Relaxed structures from a DFT study of these cases:
- cleavage on the (001) plane of RuO2 (P42/mnm); rutile-type structure
- the (001) surface of RuO2 (P42/mnm); rutile-type structure, cut between atomic planes 1.55 Å apart, with Ru and O outermost on both sides

They can include metastable forms, forms that only their symmetry keeps from distorting, and reference structures, such as a clean host or a free molecule. Many lattices were held, and may come from another functional. Learned potentials proposed many of the starting structures, and made any amorphous part.

The crystal (RuO2), relaxed in r2SCAN with the lattice free:
{"group": "P4_2/mnm", "cell": {"a": 4.479, "c": 3.108}, "sites": [["O", "4f", 0.1947, 0.8053, 0.5], ["Ru", "2a", 0, 0, 0]]}

A slab (20 O and 10 Ru atoms), relaxed in r2SCAN with the first 9 atoms held:
30
Lattice="4.4793 0 0 0 4.4793 0 0 0 28" pbc="T T F"
O 3.607 0.872 12.466
Ru 2.24 2.24 12.466
O 0.872 3.607 12.466
Ru 0 0 14.019
O 1.368 1.368 14.019
O 3.112 3.112 14.019
O 3.607 0.872 15.573
Ru 2.24 2.24 15.573
O 0.872 3.607 15.573
O 3.726 0.754 6.201
Ru 2.458 2.021 6.39
O 1.351 1.387 7.788
O 3.093 3.128 7.788
Ru 0.021 4.458 7.757
O 3.623 0.857 9.328
Ru 2.243 2.237 9.384
O 0.886 3.593 9.357
O 1.377 1.359 10.916
O 3.12 3.102 10.916
Ru 0.011 4.468 10.899
Ru 0 0 17.136
O 1.368 1.369 17.118
O 3.11 3.111 17.118
O 3.582 0.898 18.628
O 0.896 3.584 18.627
Ru 2.239 2.241 18.697
O 1.305 1.307 19.995
O 3.172 3.174 19.995
Ru 4.477 0.003 20.201
O 4.473 0.006 21.866

A slab (20 O and 10 Ru atoms), relaxed in r2SCAN with the first 9 atoms held:
30
Lattice="4.4793 0 0 0 4.4793 0 0 0 28" pbc="T T F"
O 3.607 0.87 12.466
Ru 2.24 2.238 12.466
O 0.872 3.606 12.466
O 1.368 1.366 14.019
O 3.112 3.11 14.019
Ru 0 4.478 14.019
O 3.607 0.87 15.573
Ru 2.24 2.238 15.573
O 0.872 3.606 15.573
O 0 2.238 4.979
Ru 0 2.238 6.632
O 1.315 1.401 7.766
O 3.164 3.075 7.766
Ru 0 4.478 7.861
Ru 2.24 2.238 9.328
O 3.577 0.853 9.373
O 0.902 3.623 9.373
O 1.363 1.378 10.909
O 3.116 3.098 10.909
Ru 0 4.478 10.924
O 1.369 1.366 17.118
O 3.11 3.11 17.118
Ru 0 4.478 17.135
O 3.582 0.896 18.626
O 0.897 3.58 18.626
Ru 2.24 2.238 18.695
O 1.306 1.305 19.993
O 3.173 3.171 19.993
Ru 0 4.478 20.2
O 0 4.478 21.863

A slab (20 O and 10 Ru atoms), relaxed in r2SCAN with the first 6 atoms held:
30
Lattice="4.4793 0 0 0 4.4793 0 0 0 26.5" pbc="T T F"
Ru 4.478 0 12.465
O 1.367 1.368 12.465
O 3.111 3.112 12.465
O 3.606 0.872 14.019
Ru 2.239 2.24 14.019
O 0.871 3.607 14.019
O 1.281 1.294 6.33
O 3.181 3.193 6.328
Ru 4.47 0.005 6.399
Ru 2.233 2.243 7.69
O 3.598 0.877 7.84
O 0.867 3.608 7.836
O 1.37 1.376 9.343
O 3.101 3.106 9.343
Ru 4.475 0.002 9.394
O 3.606 0.872 10.916
Ru 2.237 2.24 10.894
O 0.869 3.609 10.915
Ru 0 0 15.59
O 1.369 1.369 15.569
O 3.111 3.111 15.568
O 3.617 0.867 17.141
Ru 2.242 2.241 17.091
O 0.868 3.616 17.141
O 1.371 1.369 18.648
O 3.119 3.117 18.644
Ru 0.005 0.003 18.795
Ru 2.248 2.244 20.085
O 3.537 0.953 20.156
O 0.957 3.534 20.155

A slab (40 O and 20 Ru atoms), relaxed in r2SCAN with the first 12 atoms held:
60
Lattice="4.4793 -4.4793 0 4.4793 4.4793 0 0 0 26.5" pbc="T T F"
O 3.112 -1.368 12.466
Ru 0 0 12.466
Ru 4.479 0 12.466
O 1.368 1.368 12.466
O 5.847 1.368 12.466
O 3.112 3.112 12.466
O 3.607 -3.607 14.019
Ru 2.24 -2.24 14.019
O 0.872 -0.872 14.019
O 5.351 -0.872 14.019
O 3.607 0.872 14.019
Ru 2.24 2.24 14.019
O 3.19 -1.29 6.338
O 1.29 1.29 6.338
O 5.769 1.29 6.338
O 3.19 3.19 6.338
Ru 0 0 6.399
Ru 4.479 0 6.399
Ru 2.24 -2.24 7.688
Ru 2.24 2.24 7.688
O 3.605 -3.605 7.839
O 0.874 -0.874 7.839
O 5.353 -0.874 7.839
O 3.605 0.874 7.839
O 3.104 -1.376 9.342
O 1.376 1.376 9.342
O 5.855 1.376 9.342
O 3.104 3.104 9.342
Ru 0 0 9.394
Ru 4.479 0 9.394
O 3.608 -3.608 10.915
Ru 2.24 -2.24 10.895
O 0.872 -0.872 10.915
O 5.351 -0.872 10.915
O 3.608 0.872 10.915
Ru 2.24 2.24 10.895
O 3.111 -1.368 15.57
Ru 0 0 15.59
Ru 4.479 0 15.59
O 1.368 1.368 15.57
O 5.847 1.368 15.57
O 3.111 3.111 15.57
O 3.615 -3.615 17.143
Ru 2.24 -2.24 17.091
O 0.864 -0.864 17.143
O 5.343 -0.864 17.143
O 3.615 0.864 17.143
Ru 2.24 2.24 17.091
O 3.114 -1.366 18.646
O 1.366 1.366 18.646
O 5.845 1.366 18.646
O 3.114 3.114 18.646
Ru 0 0 18.797
Ru 4.479 0 18.797
O 3.529 -3.529 20.147
Ru 2.24 -2.24 20.086
O 0.95 -0.95 20.147
O 5.429 -0.95 20.147
O 3.529 0.95 20.147
Ru 2.24 2.24 20.086

A slab (40 O and 20 Ru atoms), relaxed in r2SCAN with the first 18 atoms held:
60
Lattice="4.4793 -4.4793 0 4.4793 4.4793 0 0 0 28" pbc="T T F"
O 5.351 -0.873 12.466
O 3.607 0.871 12.466
O 8.087 0.871 12.466
Ru 2.24 2.239 12.466
Ru 6.719 2.239 12.466
O 5.351 3.606 12.466
O 3.112 -1.369 14.02
Ru 4.479 -0.001 14.02
O 1.367 1.367 14.02
O 5.847 1.367 14.02
O 3.112 3.111 14.02
Ru 4.479 4.478 14.02
O 5.351 -0.873 15.574
O 3.607 0.871 15.574
O 8.087 0.871 15.574
Ru 2.24 2.239 15.574
Ru 6.719 2.239 15.574
O 5.351 3.606 15.574
O 3.593 1.032 6.361
Ru 2.568 2.501 6.743
O 5.693 -0.786 6.761
O 4.004 3.692 6.84
Ru 1.168 -0.74 7.614
Ru 4.485 0.13 7.746
O 3.083 -1.217 7.824
O 1.397 1.199 7.763
O 5.709 1.643 7.871
Ru 6.616 -2.309 9.33
O 5.349 -0.854 9.348
Ru 2.33 -2.288 9.383
O 3.594 0.89 9.375
O 8.057 0.899 9.447
O 0.932 -0.898 9.501
O 5.814 -3.105 10.945
O 3.151 -1.376 10.941
O 7.551 -1.382 10.882
Ru 4.494 0.013 10.906
Ru 8.917 0.002 10.888
O 5.877 1.351 10.921
O 5.807 -3.105 17.098
O 3.144 -1.376 17.094
O 7.56 -1.353 17.119
Ru 4.464 4.465 17.133
Ru 4.521 -0.003 17.151
O 5.887 1.38 17.157
O 3.547 0.896 18.539
O 5.381 -0.901 18.592
Ru 2.343 -2.173 18.709
Ru 6.629 -2.194 18.657
O 8.089 0.852 18.692
O 5.365 3.588 18.664
O 1.396 1.215 20.216
O 3.249 2.835 20.168
O 3.082 -1.201 20.277
Ru 4.473 4.348 20.293
Ru 3.311 0.738 20.425
O 4.954 0.786 21.199
O 7.745 0.785 21.279
Ru 6.391 1.976 21.296
O 5.365 3.446 21.678
